formula & space group & system & functional & result \\
\hline
NaLiVO2 & Cm & +1.5% uniaxial strain along [010], other dimensions held & MACE-MPA-0 (machine-learned potential) & energy relative to the unstrained cell 1.202 meV/atom; uniaxial stress, positive in tension 1.866 GPa \\
Ba$_2$ZrPbO$_6$ & P4/mmm & +2.4% equibiaxial strain in (001), other strain components zero & DFT (PBEsol) & energy relative to the unstrained cell 17.45 meV/atom; mean in-plane stress, positive in tension 7.247 GPa \\